DFT results

r2SCAN+rVV10 gives orthorhombic rubidium plutonium bromide Rb₂Pu₂Br₇ (Cmmm) a site moments (Pu) of 5.24 μB.